AuAg2Sn (P4/mmm) by PBEsol → C13 93.06 GPa, C33 136.6 GPa, C44 23.67 GPa, unscreened plasma energy averaged over polarisation directions 7.897 eV, ω_p (basal plane) 8.032 eV, Drude ħω_p (c-axis component) 7.620 eV
gamma′-tetranickel nitride by HSE06 (remark: doubtful: the run may have ended in a false, metastable or unconverged electronic or spin state) → highest spin magnetic moment among all atomic sites 0.808 μB
SrOs2O6 (P-31m) by LDA → formation energy -1.88 eV atom⁻¹
Co2GaGe (Fm-3m), +1.5% biaxial strain in the (001) plane by MACE-MPA-0 (machine-learned potential) (remark: without LO-TO splitting) → highest-frequency Γ mode without LO–TO splitting 210 1/cm